Calculated properties

## trigonal Si₂SeCTe₅ (space group P3m1)
DFT-LDA results
N(E) within ~0.2 eV of EF: 0.128 states/eV per atom

## trigonal Sr₃ZrTi₂O₉ (space group P3̄m1), (112̄0) in-plane biaxial strain of +1.5%
B3LYP results
theoretical energy gap: 3.92 eV

## hexagonal WHfS₄ (space group P6̄m2), (0001) in-plane biaxial strain of -1.6%
rev-vdW-DF2 results
average volume per atom: 19.2 A^3/atom

## hexagonal boron nitride (space group P6₃/mmc), NiAs-type before relaxation
GFN1-xTB (tight binding) results
theoretical energy gap: 0.00 eV
experiment: BN (hexagonal, P63/mmc): band gap = 5.9 eV (direct)

## monoclinic AlBP₂ (space group Pm), under uniaxial strain of -0.5% in the [001] direction
GGA-PBE results
cell parameter a: 6.215 Å
cell length b: 3.532 Å
c lattice constant: 8.803 Å
volumetric mass density: 2.571 g/cc
mean distance to the closest neighbouring atom: 2.082 Å
min. B–1NN distance: 1.959 Å

## cubic Au₃Al (space group Pm3̄m)
GGA-PBEsol results
bulk modulus: 161 GPa

## tetragonal Ba₃Hf₂SnO₉ (space group P4/mmm)
MACE-MPA-0+D3(BJ) (machine-learned potential) results
Hill-averaged shear modulus GH: 95.51 GPa
Young's modulus (Voigt–Reuss–Hill average): 237.8 GPa
VRH Poisson's ratio: 0.245
polycrystalline P-wave velocity: 6.002 km s⁻¹
S-wave velocity of the polycrystalline material: 3.488 km s⁻¹
θD from the mean sound velocity: 472.0 K

## rhombohedral ordered RuGe₀.₇₅Si₀.₂₅ (space group R3), (112̄0) in-plane biaxial strain of -2%
PET-MAD-S 1.6 (machine-learned potential) results
E(ε) − E(0): 10.63 meV/atom
average in-plane normal stress (+ tensile, − compressive): -6.156 GPa